Calculated properties

crystal  symmetry  method  volume [Å³/atom]
Sr2CrWO6 double perovskite  I4/m, no. 87  r2SCAN  12